Simulation summary

low-density non-crystalline InGaZnO4 (mass density 4.75 g/cm³), In atom (bonded to 6 O; to 5 O without the defect; 3.37 Å from the defect) at interstitial H (charge -1; as a hydroxyl; nearest metals Ga at 2.4 Å, Ga at 2.5 Å, Zn at 2.5 Å, Zn at 3.2 Å and In at 3.4 Å) / r²SCAN (remark: not checked against measurements; a learned potential made the glass; metals trap two of the electrons, and in HSE06 such forms are almost never as stable as charge +1; includes a lasting rearrangement of the glass; without the cell's charged background, about 0.2 eV higher per unit of positive charge; with the core hole its sign may differ) / initial-state In 1s binding-energy shift (relative to its element's mean in the defect-free film): -0.31 eV / initial-state In 1s binding-energy shift (relative to the same atom without the defect): -0.14 eV